Calculated properties

Formula	Symmetry	Functional	Result
LuIrH$_{3}$	#63	r2SCAN	calculated band gap with spin-orbit coupling 0.00 eV
ordered Cs$_{0.5}$Li$_{0.5}$BiSe$_{2}$	#63	r2SCAN+rVV10	calculated band gap 1.1 eV
BaLa$_{2}$CuS$_{4}$	#63	r2SCAN+rVV10	colour CIELAB (L*) 50; colour CIELAB (a*) 0.00; colour CIELAB (b*) -10; colour CIELAB (C*) 10
Mg$_{3}$Ag$_{2}$Ga$_{3}$	#63	r2SCAN	field gradient Vzz (Ag) 6.36 ×10²¹ V/m²; field gradient's asymmetry (Ag) 0.12
Nd$_{3}$Si$_{2}$O$_{8}$Cl	#62	r2SCAN	hole mass (along a) 1.5 m_e; hole mass (along c) 3.7 m_e
Na$_{2}$AgIrF$_{8}$	#10	r2SCAN	electron density of states mass 17 m_e; effective density of conduction states at 300 K 1.7e+21 per cm³; distance to the next conduction band of its spin 0.00 eV; hole density of states mass 21 m_e; effective density of valence states at 300 K 2.5e+21 per cm³; distance to the next valence band of its spin 0.09 eV
ordered Rb$_{1.5}$K$_{0.5}$RhO$_{3}$	#12	r2SCAN	formation energy -1.2 eV per atom
Ag2CoAlF7	P-1	HSE06	calculated band gap 3.3 eV